Compound & Symmetry & Theory & Remark & Energy of mixing from BC2N and BC2P in the Pmm2 structure [meV/atom] \\
\hline
B$_3$C$_6$PN$_2$ & P1 & DFT (PBE) & doubtful: it includes the strain energy of another functional's geometry & 109.3 \\